Calculated properties

According to r2SCAN, P63mc GaN containing 2.7×10²¹ cm⁻³ of Sc_Ga substitutional defects (6.25% of Ga sites) (periodic dopants in charge state q = 0, undoped lattice parameters from r2SCAN, w/o SOC) (remark: not checked against measurements) has a conduction band velocity normalized to the undoped band's at the level one electron per dopant would reach (corrected for the dopant array's band folding) of 0.97, an unfolded CB spectral weight at E_F assuming 1 e⁻ per dopant of 90 %, a projection of the conduction band onto Sc atoms at the Fermi energy for one electron per dopant atom of 4.0 % and a CB weight on replaced host atom (undoped, at E_F for n = N_dopant) of 2.2 %.